Calculated properties

Formula  System  Method  Remark  Formation energy of the inserted oxygen atom relative to O2 at 0 K, uncorrected [eV]  Bader electron transfer ΔN (defect → bottom-electrode atoms)  Defect-induced change in total Bader electron population of the top electrode's host atoms  Bader charge of the added O [e]
polar Pca2_1 Hf0.5Zr0.5O2(001) slab between the (110) faces of two tungsten electrodes shorted together  8 cation planes, ordered alloy, bcc W strained to the film, abrupt single-domain model, polarization relative to cubic fluorite, pointing from bottom to top, one extra O atom between cation planes 6 and 7 from the bottom, one per 79 Å², neutral cell  r2SCAN+rVV10  not checked against measurements; the added atom left the layer that it was put in  -2.61  -0.12  -0.53  -1.26